Calculated properties

Q: What does DFT (PBE) give for WBaF6 in Fm-3m?
A: The formation enthalpy is -2.87 eV/atom.

Task: estimate the DFT (PBE) result for PbNiCoS4 in Cm (remark: doubtful: it includes the strain energy of another functional's geometry).
Answer: formation enthalpy -0.20 eV/atom